First-principles data

r2SCAN predicts that the (101̄0) Ti₃W₃Al₂ surface [R32] (film thickness 6.1 Å) has a surface energy of 2.43 J m⁻².

SOGGA predicts that the (010) MgNi₅ surface [Cmmm] (film thickness 10.7 Å) (remark: doubtful: it includes the strain energy of another functional's geometry) has a surface energy of 2.85 J m⁻².

optPBE-vdW predicts that the (110) rocksalt cerium nitride surface (film thickness 8.8 Å) has a surface energy of 1.79 J m⁻².

EAM (force field) predicts that the (111) L12 ZrPt₃ surface [Pm3̄m] (film thickness 9.2 Å) has a surface energy of 1.74 J m⁻².

TM gives the (001) Ti₂Ge surface [I4/mmm] (film thickness 14.3 Å) (remark: doubtful: it includes the strain energy of another functional's geometry) a surface energy of 1.86 J m⁻².

PBEsol gives the (100) surface of Li2HgSiSe4 [I-42m] (11.4 Å film) a surface energy of 0.42 J m⁻².

r2SCAN+D3(BJ) gives the (100) PdAl₃ surface [Pnma] (film thickness 10.1 Å) (remark: doubtful: the cells may differ in a second way, such as a distortion that only some of them made, so their differences needn't come from the stated change) a surface energy of 1.68 J m⁻².

vdW-DF2 predicts that the (101̄0) ScZr₂Zn₆ surface [P6/mmm] (film thickness 12.8 Å) (remark: doubtful: it includes the strain energy of another functional's geometry) has a surface energy of 1.15 J m⁻².

WC gives the (10-11) surface of Ca3N2 [P-3m1] (8.9 Å film) (remark: doubtful: it includes the strain energy of another functional's geometry) a surface energy of 0.87 J m⁻².

LDA gives the (100) HfTi₂N₂ surface [Immm] (film thickness 9.3 Å) (remark: doubtful: it includes the strain energy of another functional's geometry) a surface energy of 3.40 J m⁻².

r2SCAN predicts that the (110) YAuCuIn surface [F4̄3m] (film thickness 7.1 Å) has a surface energy of 1.14 J m⁻².

PBEsol predicts that the (010) surface of CoCu7 [P21/m] (5.0 Å film) has a surface energy of 2.04 J m⁻².

BEEF-vdW gives the (101) Ta₄PtNi surface [P4/mcc] (film thickness 5.9 Å) (remark: doubtful: it includes the strain energy of another functional's geometry) a surface energy of 2.64 J m⁻².

LDA predicts that the (100) Sr₄BiBr₅ surface [C2/m] (film thickness 9.2 Å) (remark: doubtful: it includes the strain energy of another functional's geometry) has a surface energy of 0.19 J m⁻².

PBEsol predicts that the (110) surface of La5PSb4 [I4/mmm] (12.7 Å film) has a surface energy of 0.55 J m⁻².

HSE12s+SOC predicts that the (101) Sc₃RhAu₂ surface [P4/mmm] (film thickness 9.4 Å) (remark: doubtful: it includes the strain energy of another functional's geometry) has a surface energy of 1.61 J m⁻².

r2SCAN gives the (10-10) surface of HfOsAs [P-62m] (5.6 Å film) a surface energy of 2.03 J m⁻².

PBEsol predicts that the (001) TiPd₂ surface [I4/mmm] (film thickness 4.3 Å) has a surface energy of 2.00 J m⁻².

r2SCAN gives the (100) surface of HfTi2Al2 [P4/mbm] (3.7 Å film) a surface energy of 2.13 J m⁻².

MACE-MPA-0 (machine-learned potential) gives the (112̄0) Ag₆Cu surface [R3̄] (film thickness 11.2 Å) a surface energy of 0.88 J m⁻².

HSEsol predicts that the (100) surface of CaIrCoSi2 [I-4m2] (4.0 Å film) (remark: doubtful: it includes the strain energy of another functional's geometry) has a surface energy of 1.81 J m⁻².

HSE06 gives the (101̄0) Ti₃Ni₃Ge₂Si surface [P6̄2m] (film thickness 10.7 Å) (remark: doubtful: it includes the strain energy of another functional's geometry) a surface energy of 2.39 J m⁻².

PBEsol predicts that the (112̄0) LuAgTe₂ surface [P3̄m1] (film thickness 10.6 Å) has a surface energy of 0.60 J m⁻².

PBEsol gives the (100) La₂SnSe₅ surface [Pbam] (film thickness 4.0 Å) a surface energy of 0.51 J m⁻².

HSE06 predicts that the (11-20) surface of Sc4PtNi2Au [R-3m] (6.8 Å film) (remark: doubtful: it includes the strain energy of another functional's geometry) has a surface energy of 1.27 J m⁻².

SevenNet-l3i5 (machine-learned potential) gives the (001) Ta₁₀Nb surface [C2/m] (film thickness 7.1 Å) a surface energy of 2.30 J m⁻².

PBEsol gives the (112̄0) Ag₂Cu₇ surface [R3̄] (film thickness 9.1 Å) a surface energy of 1.52 J m⁻².

EAM (force field) gives the (100) surface of PdAu4Ag3 [I4/mmm] (10.1 Å film) a surface energy of 1.10 J m⁻².

LDA predicts that the (100) SrPd₂GaSi surface [P4/nmm] (film thickness 4.3 Å) (remark: doubtful: it includes the strain energy of another functional's geometry) has a surface energy of 1.10 J m⁻².

MACE-MPA-0 (machine-learned potential) predicts that the (112̄0) TiNb₃C₃ surface [R3m] (film thickness 6.2 Å) has a surface energy of 2.70 J m⁻².

SCAN+rVV10 gives the (001) surface of IrAsTe [P21/c] (12.4 Å film) (remark: doubtful: it includes the strain energy of another functional's geometry) a surface energy of 1.19 J m⁻².

EAM (force field) gives the (010) Mg₂PdAu₆ surface [C2/m] (film thickness 5.9 Å) a surface energy of 0.93 J m⁻².